Computed values

NaAuO2 [Cmcm] by GW (G0W0 from r²SCAN) => theoretical widest gap near the Fermi level 3.121 eV, theoretical gap between filled and empty levels 3.121 eV